{"formula": "amorphous TiO2 with 4.1 OH per nm²", "case": "HfCl4 adsorbed on a full inhibitor layer of trimethoxy(propyl)silane (bound by Si(nPr)(OMe)3 + H* → SiC5H13O2* + CH4O; 2.0 per nm²), 1.46 nm² cell", "xc": "ωB97M-V//r²SCAN+rVV10", "remark": "not checked against measurements; it binds more strongly between the inhibitors; one patch of a glass that a learned potential made", "molecular ΔE_ads (negative for binding) [eV]": -1.67}
{"formula": "isolated Mo adatom on Ir(100)", "xc": "transition-state theory on PBEsol with r²SCAN+rVV10's prefactor", "remark": "the same calculation in r2SCAN+rVV10 missed its lab check on barriers", "per-path rate constant for hopping in the lowest-barrier direction at 25 °C [s⁻¹]": 3.1e-11, "per-path rate constant for hopping in the lowest-barrier direction at 100 °C [s⁻¹]": 1.3e-06, "per-path rate constant for hopping in the lowest-barrier direction at 250 °C [s⁻¹]": 0.26, "per-path rate constant for hopping in the lowest-barrier direction at 400 °C [s⁻¹]": 220}
{"formula": "the gas-phase dissociative ionization e⁻ + Mo(NtBu)2(NMe2) → Mo(NtBu)2⁺ + NMe2 + 2 e⁻", "xc": "r²SCAN-D4//ωB97X-D3(BJ)", "remark": "not checked against measurements", "0 K thermochemical limit for the reaction [eV]": 9.63}
{"formula": "Hf0.5Zr0.5O2 + 6.25 at.% Ca (cation basis), orthorhombic Pbca, antipolar, with 3.12% of O sites empty to balance the dopant charge", "case": "stress-free, one quasi-random Hf15Zr15Ca2O62 cell", "xc": "r²SCAN+rVV10", "ECN(O)": 3.4, "mean bond length around O [Å]": 2.137}